1. Ru (ruthenium) in P6_3/mmc, substitutional Hf solute on the Ru site at a coherent (10-11) twin boundary: PBEsol on r²SCAN geometries (remark: not checked against measurements; the reference site may not be converged) segregation energy E_seg at the fault-plane site with the smaller atomic volume, negative if segregation is favourable 0.272 eV, minimum segregation energy among sites near the fault, negative if attractive -0.554 eV
2. HCOOH(ads) → HCO(ads) + OH(ads) on F-covered Mo(321), initial F coverage 10.8 atoms nm⁻², in-plane cell area 1.11 nm²: RPBE//rev-vdW-DF2 difference in gas-referenced transition-state energy between the covered and clean surfaces (covered − clean) 1.80 eV
3. m-hafnium oxide, nearest-neighbor Ti_{Hf}–N_{i} pair, charge +2, spin 1/2, about C1 symmetry, nucleus: Hf with 7 O at 2.03 to 2.43 Å, 3.23 Å from the atom with the most spin: hybrid DFT (HSE06) (remark: the isotropic part lacks core polarization) isotropic hyperfine coupling constant of ¹⁷⁷Hf 12.8 MHz, ¹⁷⁷Hf anisotropic hyperfine parameter b (A∥ = a + 2b) 1.31 MHz
4. hydrogen interstitial (H_i) in a-In-Ga-Mg-O with In:Ga:Mg = 1:1:1, 154-atom model no. 2: r²SCAN + transition-state theory (remark: a learned potential made the glass; the activation energy is too high, to judge by measurements on In-Ga-Zn oxides) log10 of the defect diffusion coefficient in cm²/s for charge state +1 at 100 °C -15.5, log10 of the defect diffusion coefficient in cm²/s for charge state +1 at 200 °C -13.0, log10 of the defect diffusion coefficient in cm²/s for charge state +1 at 300 °C -11.3, log10 of the defect diffusion coefficient in cm²/s for charge state +1 at 400 °C -10.1
5. Mo_i in amorphous Ga2O3, charge state +5, E_F at midgap, averaged over the lowest-energy site of each cell: r²SCAN+rVV10 on r²SCAN geometries (remark: not checked against measurements; a learned potential made the glass; charge or spin leaves the guest in some cells) E_sol vs. bulk Mo -2.81 eV, solution energy with a gas-phase Mo atom as reference -8.80 eV
6. amorphous In-Ga-Zn-O (In:Ga:Zn = 1:4:1), O atom (of a hydroxyl; neighbours Zn at 2.01 Å (which has 4 O), In at 2.16 Å (5 O); H at 0.966 Å; 0.97 Å from the defect) at interstitial H (charge -1; as a hydroxyl; nearest metals Zn at 2.7 Å, In at 2.7 Å, In at 3.1 Å, Zn at 3.2 Å and Ga at 3.3 Å): HSE06 on r²SCAN geometries (remark: such values missed their lab check; a learned potential made the glass; metals trap two of the electrons, and in HSE06 such forms are almost never as stable as charge +1) ¹⁷O NMR quadrupolar coupling parameter C_Q -6.84 MHz, EFG asymmetry parameter η 0.59
7. gaseous As(NEt2)2(OH), name: bis(diethylamino)(hydroxy)arsine: G0W0@ωB97X-D3(BJ)//ωB97X-D3(BJ) ionization energy of occupied level 13, counted from the highest, degenerate levels grouped 14.4 eV, ionization energy of occupied level 14, counted from the highest, degenerate levels grouped 14.5 eV, ionization energy of occupied level 15, counted from the highest, degenerate levels grouped 14.7 eV, ionization energy of occupied level 16, counted from the highest, degenerate levels grouped 15.3 eV, ionization energy of occupied level 17, counted from the highest, degenerate levels grouped 15.9 eV, ionization energy of occupied level 18, counted from the highest, degenerate levels grouped 16.6 eV
8. the reaction SiHBr2* → SiBr2* + H* on Mo/Si-terminated tetragonal MoSi2(110): rev-vdW-DF2 length of the breaking Si-H bond in the transition state 2.10 Å, magnitude of the TS imaginary frequency with the slab atoms held fixed 878 cm^-1, net charge on the adsorbate at the saddle point (Bader partitioning) -0.93 e, ZPE difference between transition state and initial state -0.08 eV